At the DFT (r2SCAN) level, LiLuO2 (space group Pnma) shows an ε_∞ of 3.60, a wavenumber of the softest optical phonon of 58 1/cm, a highest Γ-point phonon frequency including LO–TO splitting of 708 1/cm and a frequency of Li vibrating in phase with its periodic images of 438 1/cm.
According to hybrid DFT (HSE06), orthorhombic NaN3 (sodium azide) (space group Pmmn) has a formation energy from the elements of 0.0 eV atom⁻¹. Experiment gives NaN3 (R-3m) a formation enthalpy of 21.3 kJ/mol (298 K).
At the DFT (r2SCAN) level, orthorhombic Cs2S2Se3 (space group Cmc21) shows a formation energy from the elements of -0.7 eV atom⁻¹.
According to r2SCAN, for the best-conducting or the mean polarisation, orthorhombic GeSnSr (space group Cmcm) (remark: above a zero of ε1 at 2.67 eV that is too damped to count) has a lowest plasmon energy for the most conductive or the average polarisation of 12.30 eV.
At the DFT (r2SCAN) level, orthorhombic GaKO4Sn (space group Pmmn) shows a formation energy from the elements of -1.9 eV atom⁻¹.
According to DFT (r2SCAN), tetragonal CuInP4Sn2 (space group I-4) (temperature: 300) has a largest eigenvalue of κ_lat (r2SCAN, phonon BTE, T = 300 K) of 32.80 W/m-K, a smallest principal value of the lattice thermal conductivity tensor at 300 K from the Boltzmann transport equation with r²SCAN of 31.41 W/m-K, a max/min LTC anisotropy at 300 K (DFT-r2SCAN + BTE) of 1.04, a κ_L (avg., isotopically pure, 300 K, r2SCAN-BTE) of 34.76 W/m-K, a r2SCAN BTE mode-averaged phonon linewidth normalized by frequency at 300 K of 0.6 % and a coherence fraction κ_C/(κ_P + κ_C) at 300 K from r2SCAN BTE calculations of 0.0 %.
At the r2SCAN+rVV10 level, monoclinic PdSeO3 (palladium selenite) (space group C2/m) shows a frequency of the lowest-lying optic mode at the zone centre of 93 1/cm and a highest Γ-point phonon frequency including LO–TO splitting of 830 1/cm.
According to DFT (r2SCAN), Sc3AuBe3Si2 (space group Cmcm) has a mass per unit volume of 5.00 g/cm3, an energy relative to competing phases of 56 meV/atom, a cohesive energy E_c of 4.60 eV atom⁻¹ and a DOS at E_F of 0.41 per eV per atom.
At the the Wannier-Mott model (on r2SCAN's masses and permittivity) level, orthorhombic BaCuS3Y (space group Cmcm) shows an effective Bohr radius of the Mott-Wannier exciton of 6.6 Å and a Wannier-Mott exciton binding energy of 0.181 eV.
According to DFT (r2SCAN), tetragonal AgGeInSe4 (space group I-4) has a static relative permittivity of 11.
According to r2SCAN+rVV10, NiTe2 (space group C2/c) has a mass per unit volume of 6.08 g/cm3, an energy relative to competing phases of 220 meV/atom and a cohesive energy E_c of 3.33 eV atom⁻¹. When NiTe2 (melonite, P-3m1) is measured, the density is 7.35 g/cm³ (average value).
At the r2SCAN+rVV10 level, rhombohedral NaSbF6 (sodium hexafluoroantimonate(V)) (space group R-3) shows a net magnetization of 0.0 Bohr magnetons per atom.